Simulation summary

Formula, Symmetry, System, Functional, Density of states within about 0.4 eV of the Fermi level [states/eV per atom]
NaBa3Ru2O9, P-3m1, "Cs substituting for Ba (site 1 of 2), 1 in 6", vdW-DF, 0.627